rhombohedral Sc2CuAl3 (R-3m, #166); r²SCAN (remark: without LO-TO splitting); top zone-centre optical mode: 450 cm⁻¹
orthorhombic Ag(AsF6)F (Pnma, #62); r²SCAN (remark: has imaginary modes; without LO-TO splitting); top zone-centre optical mode: 742 cm⁻¹
monoclinic LaMnTeO6 (C2/c, #15); r2SCAN+U (remark: without LO-TO splitting); top zone-centre optical mode: 737 cm⁻¹
monoclinic V2MoF8 (C2/m, #12); r2SCAN+U (remark: without LO-TO splitting); top zone-centre optical mode: 626 cm⁻¹